formula	case	method	remark	ionization potential (IP) [eV]
PbSe	sheet	DFT (PBE)	doubtful	6.39
Sc2SeTe2	sheet, uniaxially strained in-plane by +3%, normal to a shortest lattice vector	DFT (PBEsol)	-	5.37